First-principles data

According to HSE06, Mg on Ga's site next to a vacancy of P in zinc-blende GaP (F-43m) (charge -3, spin 1/2, about Cs symmetry, nucleus: P with 4 Ga at 2.35 to 2.45 Å, 2.45 Å from the atom with the most spin, mean of 2 alike) (remark: the isotropic part lacks core polarization) has a smallest-magnitude principal value of the ³¹P hyperfine tensor of 23.1 MHz, an intermediate-magnitude principal value of the ³¹P hyperfine tensor of 24.2 MHz and a largest-magnitude principal value of the ³¹P hyperfine tensor of 35.0 MHz.

According to HSE06, a Mg–P defect pair (MgIn–PIn) in zinc-blende indium phosphide (charge 0, spin 1/2, about C1 symmetry, nucleus: P with 1 P at 2.27 Å and 3 In at 2.61 to 2.65 Å, 4.05 Å from the atom with the most spin) (remark: the isotropic part lacks core polarization) has a smallest-magnitude principal value of the ³¹P hyperfine tensor of 83.2 MHz, an intermediate-magnitude principal value of the ³¹P hyperfine tensor of 87.1 MHz and a largest-magnitude principal value of the ³¹P hyperfine tensor of 145 MHz.